r2SCAN+rVV10 predicts that the reaction PH3(g) → PH2* + H* (dissociative adsorption; PH2 goes to the Si atom and H to the Ge atom) at the two atoms of one dimer (bare Si and bare Ge) on clean Si₀.₇₅Ge₀.₂₅(001)-(2×1) with a_in-plane = a_Si (ε = −1.0%) (surface supercell of 2.36 nm²) (remark: one random arrangement of the alloy) has a ZPE correction to the activation barrier, relative to the adsorbed state of -0.11 eV, a zero-point vibrational energy (ZPVE) correction to the TS energy, relative to the separated reactants of -0.01 eV, a ΔZPE_ads before reaction of 0.10 eV and a zero-point energy correction to the reaction energy from the separated reactants to the product of 0.05 eV.
rev-vdW-DF2//r2SCAN+rVV10 predicts that acetic acid adsorbed on fluorinated rutile SnO2(110), with 4.7 terminal F and 4.7 bridging F per nm² (undissociated, 0.78 molecules/nm²) (remark: not checked against measurements; depends on the slab's thickness) has an adsorption energy (negative if bound) of -0.74 eV.
transition-state theory on optB88-vdW//r2SCAN+rVV10 gives butanoic acid adsorbed on a-Si₃N₄ slab terminated by NH₂ (4.3 nm⁻²) and NH (4.3 nm⁻²) (supercell area of 1.16 nm²) (remark: not checked against measurements; one patch of a glass that a learned potential made; the slab has a lower form) an Arrhenius desorption activation energy of the intact molecule at 250 °C of 1.11 eV, a log10(k_des/s⁻¹) for molecular desorption at 150 °C of 4.9, a log10(k_des/s⁻¹) for molecular desorption at 250 °C of 7.5, a log10(k_des/s⁻¹) for molecular desorption at 350 °C of 9.2 and a log10(k_des/s⁻¹) for molecular desorption at 450 °C of 10.4.
PBEsol predicts that Cl at the Σ3 (112)[1-10] symmetric tilt grain boundary in bcc Mo (one solute atom per 0.73 nm²) (remark: only its sign in r2SCAN was checked against measurements) has a Rice-Wang strengthening energy per solute atom (positive = strengthening, negative = embrittling), solute in its most stable site on either fracture surface of -5.46 eV.
PBE0-D3(BJ)//ωB97X-D3(BJ) gives the gas-phase ion-pair formation e⁻ + WCp(CO)2(NO) → WCp(CO)2⁺ + NO⁻ + e⁻ (remark: not checked against measurements; a ground state's spin is unsure) an E_th (thermochemical, 0 K) of 10.86 eV.
harmonic transition-state theory on rev-vdW-DF2 predicts that the elementary step CCCCC* → CCC* + C2* on NiSi(111) with mixed Ni/Si termination (remark: this method missed its lab check on barriers; the surface itself rearranges) has a log₁₀ of the forward rate constant k_f (s⁻¹) at 200 °C of 1.3, a log₁₀ of the forward rate constant k_f (s⁻¹) at 300 °C of 3.5 and a log₁₀ of the forward rate constant k_f (s⁻¹) at 400 °C of 5.0.
RPBE ΔSCF on r2SCAN+rVV10 geometries predicts that a surface Cu atom (bonded to 9 Cu, and to Hf of the adsorbate; 0.1 Å below the adsorbate-free surface's top heavy atom; one of 2 alike) beside intact adsorbed HfF4 on clean Cu(111) (surface concentration Γ = 1.14 nm⁻²) (remark: its lab check passed, but had no case like this) has a binding energy of the Cu 2p3/2 photoemission line (zero at the Fermi level, calibrated using one measured line) of 932.80 eV and a binding energy offset of the copper 2p3/2 photoemission peak from the substrate's own peak of -0.01 eV.
HSE06 predicts that cobalt at an interstitial site (Coᵢ) in silicon (Si) (charge +1, spin 1, about Td symmetry, nucleus: Si with 4 Si at 2.35 to 2.36 Å, 4.78 Å from the atom with the most spin, mean of 4 alike) has a Voronoi atomic spin population ρ of -0.002 electrons, a s-orbital spin population in the atom's PAW sphere of -0.001 electrons and a N_p↑ − N_p↓ in the atom's PAW sphere of -0.001 electrons.
r2SCAN+rVV10 gives silicon-doped ZrO₂, monoclinic P21/c polymorph, 6.25% cation-site doping (coherent with the (001) plane of the polar phase at +1% biaxial strain, in its own most stable orientation, one SQS supercell (Zr₃₀Si₂O₆₄)) an average Bader charge per Si atom of 3.29 e, an average Bader charge per Zr atom of 2.68 e and an average Bader charge per O atom of -1.36 e.
PBEsol ΔSCF on r2SCAN+rVV10 geometries gives a surface Ir atom (bonded to H and 9 Ir; level with the adsorbate-free surface's top heavy atom; one of 4 alike) beside reacted AsH3 (split into As (on Ir) and 3 × H (on Ir)) on clean Ir(111) (surface concentration Γ = 0.98 nm⁻²) (remark: its lab check passed, but had no case like this; other products may be lower) a binding energy of the Ir 4f7/2 photoemission line (zero at the Fermi level, calibrated using one measured line) of 60.37 eV and a binding energy offset of the iridium 4f7/2 photoemission peak from the substrate's own peak of -0.44 eV.
r2SCAN-D4/SMD//B3LYP-D4 with 12 explicit outer waters gives the aqueous equilibrium [Co(H2O)6]²⁺ + NH3 ⇌ [Co(NH3)(H2O)5]²⁺ + H2O (remark: the same calculation in ωB97M-V/SMD missed its lab check; the method's mean absolute error on like measurements is 1.9 log units) a log K for binding at 25 °C of 5.1.
rev-vdW-DF2 gives MoNI/β-Mo₂N(001) (mixed Mo/N termination) a net Bader charge of the adsorbate of -0.73 e, a work function shift on adsorption at 1 adsorbate per 1.08 nm² of 0.32 eV and an upper end of the adsorbate's harmonic vibrational spectrum of 803 cm^-1.
rev-vdW-DF2 predicts that a cluster of 3 Ru atoms on a WSe₂ monolayer (lowest-energy geometry found, no chemical reaction with the support) (remark: the same calculation in r2SCAN+rVV10 missed its lab check) has an E_b/n relative to isolated adatoms (positive = attractive) of 1.06 eV, an energy per atom above the bulk-metal reference of 3.58 eV and an E_b/n relative to isolated gas-phase atoms (positive = bound) of 3.58 eV.
r2SCAN+rVV10 predicts that polar orthorhombic (Pca21) Hf0.5Zr0.5O2 with Y on 6.25% of the cation sites and Ta on 6.25% of the cation sites (stress-free, one quasi-random Hf14Zr14Y2Ta2O64 cell) has a volume per cation site of 33.66 Å³ and a mean displacement of the anions along the polar axis from the cubic fluorite positions of 0.285 Å.
scalar-relativistic r2SCAN predicts that the fluorine–yttrium neutral-atom pair in isolation (different orbitals for different spins, lowest state found) has a ⟨S²⟩ at 1.6 Å of 0.00.
r2SCAN predicts that the 14 O atoms (those within 4 Å of the defect) at an O vacancy holding one H (charge -1; as H on metal; the missing O was bonded to 1 In and 2 Zn; nearest metals Zn at 1.2 Å, In at 1.9 Å, Zn at 2.1 Å, Ga at 3.1 Å and Zn at 3.7 Å) in low-density amorphous structure of InGaZnO₄ at 5.53 grams per cubic centimetre (remark: not checked against measurements; a learned potential made the glass; metals trap two of the electrons, and in HSE06 such forms are almost never as stable as charge +1; includes a lasting rearrangement of the glass; without the cell's charged background, about 0.2 eV higher per unit of positive charge) has a mean initial-state ΔE_B(O 1s) relative to the same atoms with no defect of -0.09 eV.
r2SCAN gives O on N's site next to a vacancy of B in BN (space group F-43m) (in its lowest form at each charge) (remark: not checked against measurements) an ε(2-/-) − E_v of 2.38 eV, a rate of change with pressure of E_T − E_V for the (-1/-2) level of 6 meV/GPa and a d(E_C − E_T)/dp, -1/-2 level of -3 meV/GPa.
r2SCAN+rVV10 gives the pristine monoclinic HfO₂(1̄11) slab after swapping 6.9 O atoms per nm² for 2 Cl atoms each (cell area 1.31 nm²) (remark: a rebuilt layer, which a real surface needn't reach) a ΔE_vac vs. the unmodified surface (referenced to the potential deep in the slab) of 2.03 eV.
PBE0-D3(BJ)//ωB97X-D3(BJ) gives the gas-phase dissociative electron attachment e⁻ + NCl2Br → NClBr + Cl⁻ (remark: not checked against measurements) an E_th (thermochemical, 0 K) of -2.09 eV.
r2SCAN-D4//ωB97X-D3(BJ) predicts that gaseous CoMe⁻ (quartet, anion of: methylcobalt) (remark: the doublet is spin-contaminated, so the true gap may differ much; a ground state's spin is unsure) has a ΔE_elec (doublet − quartet) of 0.30 eV.
rev-vdW-DF2//r2SCAN+rVV10 predicts that MoO₂Cl₂ on the bare In₂O₃(111) surface, bixbyite structure (coverage 0.56 per nm², reacted: split into MoO2Cl (on In and O) and Cl (on In), 1 Mo-Cl bond opened) (remark: not checked against measurements; other products may be lower) has an E_ads for reactive adsorption from the gas phase (negative if exothermic) of -2.91 eV.
ωB97M-V/SMD//B3LYP-D4 gives the intermediate in the aqueous cleavage of the Si-O bond of Si(CH(CH3)2)(OH)2-OSiH3 (a cluster model of a low-k film or a silane's monolayer) by HF2⁻ (3 further explicit waters, etchant at 1 mol/L, associative path; at this point: adduct) a Si(central)–O(leaving) Wiberg index of 0.57, a charge of the central Si in Knizia's intrinsic atomic orbital scheme of 1.78 e, a leaving O atom charge (IAO) of -1.04 e and a new-bond Si–F Wiberg index of 0.40.
ωB97M-V/SMD//B3LYP-D4 with 12 explicit outer waters gives the ionization of [NbO(C₃H₂O₄)(OH)(H₂O)₂] in water to its conjugate base [NbO(C₃H₂O₄)(OH)₂(H₂O)]⁻ and H⁺ (ligand, in any protonation state: malonate) (remark: this method missed its lab check; the method's mean absolute error on like measurements is 1.6 log units) an acid dissociation exponent at 25 °C of 0.6 and a standard-state reaction Gibbs free energy (25 °C) of 3.3 kJ mol⁻¹.
r2SCAN with semicore states predicts that an O atom (bonded to 2 In and 1 Zn at 1.95 to 2.20 Å) in amorphous phase of In-Ga-Zn-O with 2:1:2 cation stoichiometry (quenched, defect-free, sample ID 3) (remark: such values missed their lab check; a learned potential made the glass) has a C_Q(¹⁷O) of 4.91 MHz.